Calculated properties

Formula	Space group	Case	Theory	Mean distance to the nearest neighbour [Å]	Distance between the film's outermost nuclei [Å]	Shortest distance between two atoms [Å]
monoclinic TiIrSi2 (001) surface	P2_1/m	6.0 Å thick layer	DFT-r2SCAN	2.392	5.281	2.348
hcp Zn (0001) surface	-	4.9 Å thick layer	DFT-PBE	2.633	2.463	2.633
hexagonal WN (10-10) surface	P6_3mc	5.1 Å thick layer	DFT-PBE	1.914	3.468	1.914
V2CO	R-3m	(11-20) surface, 4.4 Å film	DFT-PBEsol	1.971	3.059	1.939
monoclinic ZnSiO3 (100) surface	C2/m	11.8 Å thick layer	DFT-PBEsol	1.812	11.13	1.648
wurtzite CdSe	P63mc	(10-10) surface, 7.5 Å film	DFT-PBEsol	2.564	5.517	2.523
orthorhombic TiSi (100) surface	Cmmm	9.1 Å thick layer	DFT-PBEsol	2.622	7.329	2.593
monoclinic BaAg2HfO4 (010) surface	C2/m	5.1 Å thick layer	DFT-PBEsol	2.064	4.076	1.926